| compound | symmetry | system | method | density of states within about 0.2 eV of the Fermi energy [states/eV per atom] | Fermi-surface average of v$_{F}$ [10⁵ m/s] |
|---|---|---|---|---|---|
| HgSiBi2 | P3m1 | at 4.5 GPa | PBEsol | 0.497 | 5.102 |